Simulation summary

| formula | system | method | axial stress at an applied strain of 0% [GPa] | axial stress at an applied strain of 3% [GPa] | axial stress at an applied strain of 6% [GPa] | axial stress at an applied strain of 9% [GPa] | axial stress at an applied strain of 12% [GPa] | axial stress at an applied strain of 12.75% [GPa] |
|---|---|---|---|---|---|---|---|---|
| Σ17 (410)[001] symmetric tilt grain boundary in fcc Cu | stretched perpendicular to the GB plane at 0 K, in-plane lattice parameters fixed, bicrystal of 54 sites, 3.6 Å minimum width, GBs 12 Å apart, energy cutoff of 450 eV, strain measured from the undoped bicrystal length, tension taken as positive | RPBE | -0.6 | 3.3 | 6.4 | 9.0 | 11.1 | 11.3 |